Ir(111), with a quarter layer of O in fcc hollows (2×2), F atom (bonded to W; one of 4 alike) of intact adsorbed WF6, coverage 0.98 per nm² by r2SCAN ΔSCF on r2SCAN+rVV10 geometries (remark: its lab check passed, but had no case like this; partly dissociated, with a bond stretched by over 18%; a bond of the surface opens) => F 1s binding energy (referenced to the Fermi level, calibrated to one measured line) 683.39 eV
(101) face of alpha-cristobalite SiO2 carrying 4.9 hydroxyls per square nanometre as single silanols, surface O atom (bonded to H and Si, and to Hf of the adsorbate; level with the adsorbate-free surface's top heavy atom) beside the adsorbed product of the step Hf-O-H* + SiMe3(NMe2) → Hf-O-SiMe3* + HNMe2 (earlier: HfCl4 binds at O-H and loses Cl as HCl, then H2O replaces the grafted group's Cl with OH, releasing HCl (three times)), coverage 0.61 per nm² by r2SCAN+rVV10 (remark: the product may have lower forms) => O-H bond distance 0.97 angstrom, O-Si bond distance 1.66 angstrom, O–Hf bond length to the adsorbate 2.40 angstrom
amorphous phase of Al2O3, one Ne atom, at one cell's bottleneck, in a ring of 5 Al and 5 O atoms, centred 1.81 Å from the nearest atom of the undisturbed glass, closest contact Ne to Al 2.17 Å by rev-vdW-DF2 on r2SCAN+rVV10 geometries (remark: not checked against measurements; a learned potential made the glass; bonds of the glass change) => permeation barrier (highest point on the lowest-barrier path through the glass, relative to the free gas) 3.42 eV, overall diffusion barrier along the optimal minimum-energy path (MEP) through the glass, referenced to the lowest-energy site 3.25 eV
InGaZnO4 (amorphous), O atom (of those within 4 Å) whose 1s level changes most at interstitial H (charge -1) by HSE06 ΔSCF on r2SCAN geometries (remark: not checked against measurements; a learned potential made the glass; without the cell's charged background, about 0.2 eV higher per unit of positive charge; some sites aren't minima in HSE06; some sites include a lasting rearrangement of the glass; most sites probably have a lower form) => average O 1s binding energy shift of the 5 O atoms coordinated by 2 In, 1 Ga and 1 Zn, with respect to the O average in the defect-free film -0.37 eV, mean O 1s binding energy of the 3 sites bound to 3 In minus that of all O atoms in the defect-free film -0.90 eV, average O 1s BE shift for the 3 sites with 1 In and 2 Ga nearest neighbors (vs. the O mean in the defect-free film) 0.45 eV, average O 1s binding energy shift of the 4 O atoms coordinated by 1 In, 1 Ga and 1 Zn, with respect to the O average in the defect-free film -0.42 eV, average O 1s binding energy shift of the 16 O atoms coordinated by 1 In, 1 Ga and 2 Zn, with respect to the O average in the defect-free film -0.05 eV
gaseous AsEt2, name: diethylarsenic by B2GP-PLYP-D3(BJ)//ωB97X-D3(BJ) (remark: not checked against measurements) => vertical ionization potential 7.74 eV, vertical EA 0.59 eV, adiabatic electron affinity EA_ad 0.76 eV, E(neutral) − E(anion) at the anion's equilibrium geometry 0.78 eV
amorphous In-Ga-Zn oxide (In:Ga:Zn = 1:1:2), O atom (bonded to 2 Ga and 1 Zn at 1.84 to 1.97 Å) (the lower in coupling of 2 such), defect-free, quenched sample 5 by HSE06 on r2SCAN geometries (remark: such values missed their lab check; a learned potential made the glass) => ¹⁷O C_Q 4.24 MHz
clean (111) facet of Cu, reaction [C2H3O2]* + Hf(NO3)4 → NO3* + [C2H3O2]Hf(NO3)3* at a full inhibitor layer of acetic acid (bound by AcOH → C2H3O2* + ½ H2; 6.7 per nm²), less one molecule per cell,, 1.48 nm² cell by optB88-vdW//r2SCAN+rVV10 (remark: not checked against measurements; from a constrained structure, not a true saddle; the top may be a constrained point on the way into the layer) => energy of the transition state with respect to the separated reactants -0.61 eV
CH2CCHC(CH2)O* dissociation to CH2CCHCCH2* and O* on NiSi(010) with mixed Ni/Si termination (indexed with b < a < c) by rev-vdW-DF2 (remark: this method missed its lab check) => activation energy from the adsorbed reactant 1.00 eV
wurtzite GaN doped with 16.7% In on the cation sites, (0001) film at 0% biaxial strain, one quasi-random Ga40In8N48 cell, single domain by r2SCAN (remark: not checked against measurements) => elastic constant C11 329 GPa, elastic constant C12 128 GPa, elastic constant C13 96 GPa, elastic constant C33 358 GPa, elastic constant C44 87 GPa
PhSH adsorbed on hydroxylated anatase TiO2(001), with 4.7 terminal OH per nm², coverage 0.78 per nm², intact by r2SCAN+rVV10 (remark: the real surface's reconstruction is left out) => distortion energy of the surface on adsorption 0.06 eV, molecular deformation energy on adsorption 0.03 eV, interaction energy between the distorted adsorbate and distorted surface -0.91 eV, change in nonlocal dispersion energy on adsorption -0.40 eV
gaseous IrH2(acac)(CO), acac: acetylacetonate by ωB97X-D3(BJ) => μ 4.03 D
HF2⁻ attack on a TiF3-OTi(OH)3 cluster representing TiO2 with Ti–O bond rupture in aqueous medium, 3 further explicit waters, etchant at 1 mol/L, a path on which the metal first binds the new group by ωB97M-V/SMD//B3LYP-D4 (remark: this method missed its lab check; includes the metal's uptake of water; the metal may hold too few waters; forms with a further bridge, which can be much lower, were left out) => relative Gibbs energy of IM3 (bond unbroken, new non-aqua ligand on the metal center, separated reactants = 0, 25 °C) -78.4 kJ mol⁻¹, Gibbs free energy change at 25 °C on going from the separated reactants to transition state 4 (breaking of the Ti-O bond) -34.0 kJ mol⁻¹, ΔG_PC relative to isolated reactants (T = 25 °C) -74.4 kJ mol⁻¹
bare (-111) surface of monoclinic HfO2, C atom (bonded to 3 H and N; C-N 1.48 Å) of intact adsorbed SiMe3(NMe2), coverage 0.76 per nm² by PBEsol ΔSCF on r2SCAN+rVV10 geometries (remark: not checked against measurements) => ΔE_B(C 1s) relative to C bound to one N and 3 H in gaseous (CH3)3SiN(CH3)2 -0.19 eV
clean (110) facet of W, reaction Ti(NMe2)4 → Ti(NMe2)3* + NMe2* (Ti(NMe2)4 = tetrakis(dimethylamido)titanium), 1.13 nm² cell by rev-vdW-DF2//r2SCAN+rVV10 (remark: r2SCAN+rVV10 missed its lab check on barriers) => activation energy from the adsorbed state 0.53 eV, energy of the transition state with respect to the separated reactants -2.76 eV
In-Zn-O in the amorphous phase (In:Zn at. ratio 1:1), O atom (bonded to 2 In and 1 Zn; 2.46 Å from the defect) at interstitial H (charge +1; as a hydroxyl; nearest metals Zn at 2.3 Å, Zn at 2.5 Å, In at 2.7 Å, Zn at 2.7 Å and In at 2.9 Å) by HSE06 on r2SCAN geometries (remark: such values missed their lab check; a learned potential made the glass; includes a lasting rearrangement of the glass) => ¹⁷O C_Q 5.50 MHz
Mg2Ir5SiB2 (P4/mbm, no. 127), r2SCAN structure by r2SCAN + SOC + Boltzmann transport with a constant mean free path (remark: not checked against measurements) => transverse Lorentz-force magnetoresistance Δρ/ρ (mean over three axes, B × MFP = 100 T nm) 4.3 %, transverse Lorentz-force magnetoresistance Δρ/ρ (mean over three axes, B × MFP = 1000 T nm) 120 %, longitudinal orbital magnetoresistance Δρ/ρ at Bℓ = 100 T nm, averaged over three axes 2.1 %, longitudinal orbital magnetoresistance Δρ/ρ at Bℓ = 1000 T nm, averaged over three axes 33 %